Calculated properties

Q: What does r²SCAN+rVV10 give for the etch step (*O)2SiF2 + ClF3(g) → (*O)SiF3 + *OClF2 (ClF3 breaking the Si-O back bond) on SiO2 (amorphous, F coverage 4.1 nm⁻²) (at the Si that starts bonded to F at 1.56, F at 1.58, O at 1.60 and O at 1.61 Å, whose 1.61 Å bond breaks, 1.45 nm² cell) (remark: this method missed its lab check on barriers; a lower path may exist; one patch of a glass that a learned potential made; one site of one small amorphous model; the surface is metastable, as it has a lower form)?
A: The ΔE‡ relative to the adsorbed reactants is 0.92 eV, the transition state energy E_TS referenced to the free reactants is 0.37 eV, the E_a (reverse) is 0.61 eV and the overall energy barrier (largest rise from any state to a later one) is 0.92 eV.